Simulation summary

Calculations on the neutral Kr_i defect in TlSnCl3 (thallium trichlorostannate) [No. 2] (30-atom supercell, referenced to the pure elements) with rVV10 yield a formation energy of 1.08 eV.
Calculations on a neutral Ge-on-Mg antisite (next to 8 Au and 6 Mg) in Mg4Au3Ge [P4/mmm] (32-atom cell, from the pure elements) with TM (remark: doubtful: it includes the strain energy of another functional's geometry) yield a formation energy of 1.21 eV.
Calculations on the neutral Vac_Zr defect (next to 4 C and 2 N) in HfZr3CN3 [No. 99] (32-atom supercell, referenced to the pure elements) with MS1 (remark: doubtful: it includes the strain energy of another functional's geometry) yield a formation energy of 5.32 eV.
With MS0, we obtain for the neutral Vac_Ir defect (next to 11 Ir and 1 Nb) in NbIr8 [No. 139] (27-atom cell, Nb-rich growth conditions) (remark: doubtful: it includes the strain energy of another functional's geometry) a formation energy of 2.67 eV.
With LDA, we obtain for the neutral Ge_i defect in La3AgAl3Ge2 [No. 157] (27-atom supercell, referenced to the pure elements) (remark: doubtful: it includes the strain energy of another functional's geometry) a formation energy of -0.02 eV.
Calculations on the neutral As_In defect (next to 3 As and 1 Sb) in ordered InAs0.875Sb0.125 [No. 115] (32-atom supercell, referenced to the pure elements) with r2SCAN yield a formation energy of 1.89 eV.
Calculations on the neutral Vac_Sc defect (next to 2 As, 3 Bi and 1 P) in ordered Sc2P0.5As0.5Bi [No. 10] (32-atom supercell, referenced to the pure elements) with PBEsol yield a formation energy of 3.23 eV.
Calculations on the neutral Bi_Li defect in LiRuBi2O6 [No. 14] (40-atom supercell, referenced to the pure elements) with HSE06 (remark: not the ground state; doubtful: it includes the strain energy of another functional's geometry) yield a formation energy of 2.48 eV.
Calculations on the neutral Vac_W defect (site 1 of 4) in TaW2N3 [No. 156] (48-atom supercell, referenced to the pure elements) with OFR2 (remark: doubtful: it includes the strain energy of another functional's geometry) yield a formation energy of 0.41 eV.
Calculations on the neutral H_i defect in Sc4Ga2CN [No. 164] (32-atom supercell, referenced to the pure elements) with vdW-DF2 (remark: doubtful: it includes the strain energy of another functional's geometry) yield a formation energy of -0.13 eV.
With LDA, we obtain for the neutral Vac_Zn defect (site 2 of 4) in Hg2Zn4S5Se [No. 156] (36-atom supercell, referenced to the pure elements) (remark: doubtful: it includes the strain energy of another functional's geometry) a formation energy of 3.34 eV.
Calculations on a neutral Ba interstitial in BaNbAs [P4/nmm] (48-atom cell, from the pure elements) with HSE06 (remark: doubtful: it includes the strain energy of another functional's geometry) yield a formation energy of 2.46 eV.
With PET-OMAD-S (machine-learned potential), we obtain for the neutral Vac_Al defect in Ti2AlC [No. 166] (28-atom supercell, referenced to the pure elements) a formation energy of 2.15 eV.
Calculations on the neutral Vac_S defect (5-fold site) in Sr4GeS5 [No. 79] (40-atom supercell, referenced to the pure elements) with PBEsol yield a formation energy of 3.58 eV.
Calculations on a neutral Hf vacancy in HfTi5C3N3 [P4mm] (48-atom cell, from the pure elements) with r2SCAN yield a formation energy of 6.09 eV.
With r2SCAN, we obtain for a neutral H interstitial in Ba2SeH2 [P-3m1] (30-atom cell, from the pure elements) a formation energy of 1.84 eV.